Simulation summary

When an isolated sheet of Sb₂SeTe₂ (space group R3m, rhombohedral) (1-layer-thick film) is calculated with DFT-LDA (remark: doubtful), the ionization potential is 5.57 eV. We ran GGA-PBEsol on the (100) surface of HfZrN (space group Pmn21) (4.9 Å film) and found that its mean density of states in a window of roughly ±0.2 eV centred on EF is 0.921 states/eV per atom.